Formula	Space group	Theory	Volume [Å³ per atom]
AlB3P4	Imm2, #44	PBE+D3(BJ)	16.8